Calculated properties

1. Al4Pt4La3 in Immm: r2SCAN meta-GGA mean Bader atomic volume of lanthanum 20.5 Å^3, mean Bader atomic volume of platinum 32.2 Å^3, mean Bader atomic volume of aluminum 8.8 Å^3
2. CuY2Si2 in C2/m: r2SCAN meta-GGA ħω_p 2.35 eV, root-mean-square Fermi velocity 3.15 ×10⁵ m/s, ρλ 32.7 ×10⁻¹⁶ Ω m², lowest free-carrier plasma energy 1.98 eV, maximum plasma frequency 2.52 eV, product of bulk resistivity and mean free path (ρ_0λ) along the optimal axis 28.1 ×10⁻¹⁶ Ω m²
3. Au2CoTa in P4mm: r2SCAN meta-GGA Ta-5d N(E_F) per eV per Ta atom 1.09, Co-3d N(E_F) per eV per Co atom 0.52, Au-5d N(E_F) per eV per Au atom 0.12
4. BaInSb in Pnma: r2SCAN+rVV10 intensity reflection coefficient at 450 nm 45 %, intensity reflection coefficient at 550 nm 47 %, intensity reflection coefficient at 633 nm 44 %, intensity reflection coefficient at 650 nm 44 %